Calculated properties

Crystal & Symmetry & System & Method & Remark & Surface energy [J m-2] \\
\hline
SnHf2 (001) surface & I4/mmm & t_film = 14.4 Å & PBEsol & - & 2.74 \\
BNbO4 (110) surface & F-43m & t_film = 13.4 Å & PBEsol & - & 1.69 \\
In2AgAuNi (11-20) surface & P3m1 & t_film = 6.6 Å & PBEsol & - & 1.00 \\
Au3Ag2Sn3 & P63/mcm & (10-11) surface, 11.2 Å film & PET-MAD-S 1.6 (machine-learned potential) & - & 0.64 \\
VRh2Ga & P4/mmm & (110) surface, 7.9 Å film & r2SCAN-L & doubtful: it includes the strain energy of another functional's geometry & 1.89 \\
Sn3InLa3 (100) surface & C2/m & t_film = 11.4 Å & r2SCAN+D3(BJ) & - & 0.88 \\
CaSr4Ba7 (10-10) surface & P-3m1 & t_film = 11.7 Å & PET-MAD-S 1.6 (machine-learned potential) & - & 0.40 \\
CoIr (001) surface & Pnma & t_film = 10.3 Å & PET-OMat-S (machine-learned potential) & - & 2.66 \\
WNb (001) surface & P4/nmm & t_film = 19.4 Å & PBEsol & - & 3.20 \\
Nb8TaTi2 (001) surface & C2/m & t_film = 12.3 Å & r2SCAN+D3(BJ)-ATM & - & 2.63 \\
La3NPBi & P21/m & (010) surface, 4.3 Å film & PBEsol & - & 0.78 \\
perovskite cadmium metastannate (100) surface & - & t_film = 5.6 Å & PBEsol & - & 1.11 \\
BaPdZnAl & R3m & (11-20) surface, 8.7 Å film & HSE06 & doubtful: it includes the strain energy of another functional's geometry & 0.78 \\
Cd2MgS3 (010) surface & Immm & t_film = 10.7 Å & r2SCAN+rVV10 & doubtful: it includes the strain energy of another functional's geometry & 0.58 \\
InAg4Sc5 (110) surface & P4/mmm & t_film = 9.6 Å & PET-OMAD-S (machine-learned potential) & - & 1.15 \\
NbHfVC3 (11-20) surface & P3m1 & t_film = 7.8 Å & r2SCAN+rVV10+SOC & doubtful: it includes the strain energy of another functional's geometry & 3.63 \\
Ga12Mg (001) surface & Im-3 & t_film = 3.9 Å & HSE06 & doubtful: it includes the strain energy of another functional's geometry & 0.58 \\
NaLi4NBr2 & R-3m & (11-20) surface, 5.7 Å film & HSE12s & doubtful: it includes the strain energy of another functional's geometry & 0.25 \\
titanium monosilicide (010) surface & Cmcm & t_film = 18.6 Å & HSE06 & doubtful: it includes the strain energy of another functional's geometry & 2.11 \\
HfTe (11-20) surface & P-6m2 & t_film = 7.4 Å & r2SCAN & - & 1.03 \\
Pt2CoGe4 (010) surface & C2/m & t_film = 8.3 Å & r2SCAN & - & 1.34 \\
double perovskite strontium yttrium tantalate (010) surface & - & t_film = 8.8 Å & r2SCAN & - & 1.26 \\
AgAuYMg (110) surface & F-43m & t_film = 7.3 Å & HSE12+SOC & doubtful: it includes the strain energy of another functional's geometry & 0.98 \\
orthorhombic CsO4I & Pnma & (001) surface, 21.6 Å film & WC & doubtful: it includes the strain energy of another functional's geometry & 0.11 \\